Simulation summary

Q: What does r²SCAN give for TiCuGa2 in Cmcm?
A: The calculated energy gap is 0.00 eV.

Task: estimate the DFT-LDA result for PtPdSi2 in Pmc21.
Answer: calculated energy gap 0.00 eV

Q: What does r²SCAN0 give for HfSi2O6 in C222 (at 5 GPa)?
A: The calculated energy gap is 7.76 eV.

Task: estimate the SOGGA11 result for CoWP2 in P63/mmc.
Answer: density of states within about 0.2 eV of the Fermi energy 0.533 states/eV per atom

Task: estimate the HSE06@PBE result for a 2D form of InGa2TeSe2 (uniaxially strained in-plane by +1%, normal to a shortest lattice vector) (remark: doubtful).
Answer: ionisation energy 5.62 eV

Task: estimate the N12 result for MgCdBe2Te4 in P3m1.
Answer: mean atomic volume 27.6 Å^3/atom

Q: What does HSE give for YNiO2 in P4/mmm (in the LaNiO2 lattice)?
A: The calculated energy gap is 0.00 eV.

Measurements on unstrained TiO2 (anatase, I41/amd) find a band gap of 3.2 eV (bulk).
Task: estimate the GGA-PBEsol result for anatase (titania) (ε_[100] = -1%, uniaxial).
Answer: calculated energy gap 2.14 eV